[optB88-vdW//rev-vdW-DF2] CO-precovered Mo(321) (7.2 CO per nm²) with adsorbed MoO₂Br₂, supercell area of 1.11 nm² (remark: the same calculation in rev-vdW-DF2 missed its lab check on clean surfaces; the layer rearranges into a higher form than its reference, and a lower one may exist; it may split as it lands): ΔE_ads (negative for stable adsorption) = -4.66 eV